optB88-vdW run on WNbSe2Te2 [P3m1, #156], neutral W-on-Te antisite (next to 3 W), 24-atom cell finished: electronic density of states near the Fermi level (within about 0.4 eV) = 0.598 states/eV per atom
MACE-MPA-0 (machine-learned potential) run on CoNi2Si6 (cobalt nickel silicide) [Immm, #71] finished: volume per atom = 13 Å3/atom